Calculated properties

Crystal, Space group, Theory, "HSE06 band gap of the underlying bands, including spin–orbit coupling [eV]"
Cd5Se4S, P3m1, r2SCAN's bands fitted to HSE06's (with spin-orbit coupling), 1.45
parsonsite (Pb₂UO₂(PO₄)₂), -, r2SCAN's bands fitted to HSE06's (with spin-orbit coupling), 3.73